First-principles data

niobium iron antimonide half-Heusler by GGA-PBEsol → incompressibility 183 GPa
rock-salt TiC (Fm-3m) by BEEF-vdW → incompressibility 250 GPa; vs observed: bulk modulus 240 GPa